formula & symmetry & case & functional & result \\
\hline
Al6MgAs4Se4 & I-42m & Be_Al defect & r2SCAN+rVV10, against HSE06's band edges & dopant acceptor ionisation energy from the valence-band edge 0.51 eV; deepest defect energy level (above the VBM or below the CBM, whichever is closer) 0.51 eV \\
Ga13Cs3As10 & R-3 & - & PBEsol & V/N 24.4 Å³/atom \\
Hf5Cd2N4 & P6_3/mmc & - & r2SCAN & E_form -1.41 eV per atom \\
Sn8HfSc3 & C222 & - & r2SCAN & V/N 23.1 Å³/atom \\
PdCd15Te15 & Pmn2_1 & - & r2SCAN & E_form -0.53 eV per atom \\
BaHf6N8 & P2/m & - & r2SCAN+rVV10 & B0 170 GPa \\
LaB5C3NH3 & Cm & - & HSE06 & net magnetic moment μ 0.00 μB per atom \\
Sn9As6OS2 (132) surface & Cm & - & r2SCAN & surface energy 0.38 J/m² \\